{"compound": "Pd3In7", "space_group": "Im-3m", "method": "r²SCAN", "a-axis lattice constant [angstrom]": 9.515, "density [g/cm^3]": 8.659, "avg. NN distance rNN [angstrom]": 2.793, "experiment": "a = 9.428 Å (Ru3Sn7 type, grown from In flux, powder XRD)"}